Computed values

## Zr₂Nb₄Fe₇ [#166]
DFT (r2SCAN) results
maximum local moment m_max: 2.61 μ_B
magnetization: 0.82 T
Fermi-level spin polarization magnitude: 4 %
magnetic energy difference ΔE = E_other − EFM (lowest-energy other order): 8 meV per magnetic atom

## Fe5AsN4 [I-4]
r²SCAN+rVV10 results
ΔHf: -0.07 eV atom⁻¹